Simulation summary

compound  system  method  remark  result
In-Ga-Zn oxide (amorphous, 1:2:1 metal atomic ratio)  O vacancy holding one H (charge 0; as H on metal; the missing O was bonded to 1 In and 2 Ga; nearest metals Ga at 1.8 Å, Ga at 2.3 Å, Ga at 3.1 Å, In at 3.4 Å and Ga at 3.5 Å)  LAK on r2SCAN geometries  not checked against measurements; a learned potential made the glass; this form is never the stable one in HSE06  rms EPR linewidth ΔB_rms (whole pattern, In, Ga and H hyperfine structure) 165.8 mT; square root of the second central moment of the full EPR spectrum due to In, Ga and H hyperfine interactions without the nucleus contributing most 4.9 mT; unpaired-spin participation ratio relative to the cell size (about 170 atoms) 0.019
amorphous InZnO_x (In/Zn = 5/1)  O vacancy holding one H (charge 0; with one electron trapped on metals)  LAK on r2SCAN geometries  not checked against measurements; a learned potential made the glass; such forms are almost never the stable ones; most sites may ionize in a larger cell; some sites ionize in HSE06; some sites have a separate and much higher structure than the next lower charge's  standard deviation of the full EPR spectrum due to In, Ga and H hyperfine coupling, averaged over 7 sites 313.0 mT; total In, Ga and H hyperfine broadening of the ESR signal (1σ), lowest of 7 sites 165.3 mT; second-moment width √M2 of the whole EPR spectrum from In, Ga and H hyperfine couplings (highest of 7 sites) 447.1 mT; 1σ spread among 7 sites in the standard deviation of the whole electron spin resonance pattern due to indium, gallium and hydrogen hyperfine splittings 107.0 mT